First-principles data

- H_i point defect near the interface of a-HfO2 on a-In3GaZn2O8, 3.0 Å into the amorphous In3GaZn2O8 from interface 1, bonded to 1 O at charge +1, bonded to 2 O at charge -1, Fermi level at the VBM of amorphous In3GaZn2O8, against H2 molecules: HISS (remark: one site in one model; not checked against measurements) formation energy (charge +1) -3.42 eV
- first intermediate in the aqueous cleavage of the Sn-O bond of Sn(OH)3-OSi(OH)3 (a cluster model of a silicate of Sn) by HCl, 3 further explicit waters, etchant at 1 mol/L, its parts already together, a path on which the metal first binds the new group; at this point: with the bond whole and a new group other than water on the metal: ωB97M-V/SMD//B3LYP-D4 Sn-O Wiberg bond order (bond to the leaving group) 0.53, intrinsic atomic orbital charge on the central Sn 1.84 e, intrinsic atomic orbital charge on the leaving O -1.05 e, Sn-Cl Wiberg bond order (new bond) 0.65
- perovskite-type BiScO3, sp. gr. R3c, zero applied stress, pseudo-cubic basis with c ≥ b ≥ a: DFT (LDA) (remark: the same calculation in PBEsol on the r2SCAN+rVV10 structure missed its lab check) optical permittivity along a 6.24, optical permittivity along b 6.24, optical permittivity along c 6.24
- an isolated pair of neutral K and Tl atoms, lowest electronic state found, the interaction energy over the bare nuclei's repulsion: scalar-relativistic r²SCAN (remark: not checked against measurements) screening function (0.7 Å apart) 0.0227, screening function (0.8 Å apart) 0.0157, screening function (0.9 Å apart) 0.0111
- the reaction Cu(iPr-amd)* → Cu(CH3CH(CH2)NC(CH3)NCH(CH3)CH3)* + H* on Al-terminated θ-CuAl2(001) precovered with 15.9 Al per nm², 1.83 nm² cell, iPr-amd: N,N'-diisopropylacetamidinate: RPBE//rev-vdW-DF2 (remark: the clean surface was searched harder than the layer) energy of the transition state less that on the clean surface, both relative to the gas 0.24 eV
- loss of one Br atom from adsorbed SiBrI3 to the surface, forming SiI3* and Br*, on Si-terminated TaSi2(10-12): RPBE//rev-vdW-DF2 (remark: further bonds break past the saddle; the reactant is unbound in this method, so this means little) activation barrier from the adsorbed reactant 0.07 eV
- TiAlN2 in I41/amd, O trapped at a vacancy of N, O next to 3 Al and 3 Ti: r²SCAN+rVV10 on rescaled r²SCAN geometries (remark: not checked against measurements) binding energy of interstitial O to the vacancy (positive if they attract, without zero-point energy) 6.49 eV, binding energy of interstitial O to the vacancy (positive if they attract, with zero-point energy from r2SCAN) 6.50 eV
- gas-phase dissociative ionization e⁻ + Ga(iPr)3 → Ga(iPr)2⁺ + iPr + 2 e⁻: B2GP-PLYP-D3(BJ)//ωB97X-D3(BJ) (remark: not checked against measurements) thermochemical threshold energy at 0 K 8.37 eV
- aqueous conversion of [Mn(HO2)(H2O)5]⁺ (octahedral, sextet, ligand bound by 1 O, protonated at O) to [Mn(HO2)(H2O)4]⁺ (trigonal bipyramidal, sextet, ligand bound by 1 O, protonated at O), balanced by liquid water; ligand, in any protonation state: peroxide: ωB97M-V/SMD//B3LYP-D4 with no outer waters (remark: not checked against measurements) standard Gibbs energy change at 25 °C 7.6 kJ/mol
- three-coordinated Si dangling-bond site (all three neighbours O) near the interface of SiO2 on a Si(001) substrate, interface model 3, 3.6 Å into the amorphous SiO2 from interface 2, total charge 0, reaction: Si• + H2O → Si-OH + H: HSE06 + transition-state theory with a kT/h prefactor (remark: one path at one site in one model; the released atom ends up bonded, not free; not checked against measurements) log10 of the zero-point-corrected forward rate per second (at 125 °C) 2.8, log10 of the zero-point-corrected forward rate per second (at 400 °C) 7.1
- Mo interstitial defect in hydrogenated amorphous silicon nitride with excess Si (SiN:H, 13 at.% H), charge state +2, EF at midgap, averaged over the lowest-energy site of each cell: DFT (r2SCAN) (remark: not checked against measurements; the glass is a bond-switching model) solution energy (against bulk Mo) 3.72 eV, solution energy (against a free Mo atom) -1.89 eV
- an O vacancy in amorphous In-Zn oxide (In:Zn = 1:2), 156-atom sample no. 6: HISS + transition-state theory with r²SCAN prefactors (remark: a learned potential made the glass; not checked against measurements; the highest saddle's energy is only estimated) activation energy of the defect's diffusivity (charge +2, 100 to 400 °C) 1.59 eV, log10 of the diffusivity's Arrhenius prefactor in cm²/s (charge +2, 100 to 400 °C) 0.6
- a-Si3N4 with 4.3 NH2/nm² and 4.3 NH/nm², reaction N-H* + HfCp2Cl2 → N-Hf(C5H5)2Cl* + HCl (HfCp2Cl2 = dichlorobis(cyclopentadienyl)hafnium), lateral cell area: 1.16 nm²: rev-vdW-DF2//r²SCAN+rVV10 (remark: r2SCAN+rVV10 missed its lab check on barriers; its edge-sharing tetrahedra may be unusually reactive; one patch of a glass that a learned potential made; the adsorbed and transition states count from slightly different forms of the surface; the slab has a lower form) activation barrier (from the adsorbed state) 0.91 eV
- single Ag adatom on free-standing pristine monolayer h-BN under 4% biaxial tensile strain, adsorbed state, relaxed: r²SCAN+rVV10 Bader charge of Ag 0.01 e, Hirshfeld moment of Ag 0.83 μB, net spin moment 1 μB, shortest Ag-B distance 2.63 Å
- molecular N2 interstitial defect in a-Ga2O3, site next to a void, relaxing at q = 0 to an N2 molecule with no N–metal bonds, Fermi level at the CBM, referenced to gas-phase N2: hybrid DFT (HSE06) (remark: a learned potential made the glass; not checked against measurements; without dispersion; one site in one model) formation energy (charge 0) 0.81 eV
- formation of the MoF2Cl⁺/Cl⁻ ion pair in electron collisions with free MoF2Cl2 molecules: B2GP-PLYP-D3(BJ)//ωB97X-D3(BJ) (remark: not checked against measurements) thermochemical threshold energy at 0 K 9.03 eV
- monoclinic HfO2, interstitial H atom next to Zr on the Hf site, spin-polarized, total moment 1 μB at charge state 0 and 0 μB at charge state -1, not the lowest-energy structure but a metastable one at charge state 0: DD-r²SCAN + one-dimensional multiphonon theory with HSE06 coupling (remark: one charge is never the lowest (negative U); depends on where the coupling is taken; such values missed their lab check badly, and real capture can be far faster) direct multiphonon capture cross-section at 300 K (electron capture at charge 0) 1.8e-18 cm²
- pristine ruthenium (0001) substrate, intact adsorbed HexSH, surface coverage 0.99 nm⁻²: r²SCAN on r²SCAN+rVV10 geometries (remark: at best metastable, as a reacted form is lower) work function with the adsorbate 3.86 eV
- atomic O on the Al-terminated Al3Ta(110) surface, the most weakly bound atom of an adsorbed layer of 4.3 O atoms/nm² (3 per cell), with the others left on the surface, most stable site: rev-vdW-DF2 largest displacement of a host atom (in the cell, from all its O atoms together) 0.25 Å, strain energy of the host lattice (in the cell, from all its O atoms together) 0.61 eV
- bcc Mo(110) / 9 atomic planes of O-terminated monoclinic MoO2(010) / hcp Ru(0001) junction, films in order from the bottom, supercell of 23/6/27 surface cells, strained ≤ 4% to match, close-packed rows of each film at 5° then 24° to those of the film below: DFT-PBEsol (remark: the same calculation in r2SCAN missed its lab check; an idealized interface; a layer is distorted or partly rebuilt; a lower structure may exist) work of adhesion (between the lower Mo and the MoO2) 2.76 J/m², work of adhesion (between the MoO2 and the upper Ru) 1.72 J/m²
- ZB InP, La on the In site, zero net charge: hybrid DFT (HSE06) (remark: from a small supercell, whose images affect the defect strongly) on-site force constant of La (in any direction) 8.8 eV/Å²
- gas-phase reaction Te(NEtMe)2 → Te(NHMe)(NEtMe) + C2H4: PBE0-D3(BJ) magnitude of the transition state's imaginary frequency 1173 cm-1, C-H distance in the transition state (breaking bond) 1.678 Å, N-C distance in the transition state (breaking bond) 1.539 Å, N-H distance in the transition state (forming bond) 1.158 Å
- single gas-phase pair of neutral Na and I atoms, lowest electronic state identified: scalar-relativistic r²SCAN energy of the next electron configuration found above the lowest (0.6 Å apart) 0.11 eV
- gas-phase reaction SeMe(OH) → SeMe + OH: a collision-limit estimate on ωB97M(2)//PBE0-D3(BJ) (remark: not checked against measurements) log10 of an upper bound on the high-pressure rate constant in s⁻¹ (200 °C) -12.9, log10 of an upper bound on the high-pressure rate constant in s⁻¹ (300 °C) -7.7, log10 of an upper bound on the high-pressure rate constant in s⁻¹ (400 °C) -4.0